Calculated properties

* rhombohedral AlPSe3 in R3, no. 146, two-dimensional crystal, number of layers: 2: r2SCAN+D3(BJ) avg. NN distance rNN 2.365 Å, distance between the outermost atomic planes 9.539 Å, average interlayer spacing 6.374 Å
* (11-20)-oriented trigonal Si3CGe2 surface in P3m1, no. 156, film 7.3 angstroms in thickness: DFT (PBEsol) density of states within about 0.2 eV of the Fermi energy 0.246 states/eV per atom
* tetragonal V4W3Cr in P4/mmm, no. 123, neutral Cr antisite on the vanadium site (8-fold site), 32-atom supercell, referenced to the pure elements: MS-PBEl (remark: doubtful: it includes the strain energy of another functional's geometry) defect formation energy 0.21 eV
* YbAg2Si2 in I4/mmm, (100) surface, 6.2 Å film: DFT (PBEsol) density of states within about 0.2 eV of the Fermi energy 1.904 states/eV per atom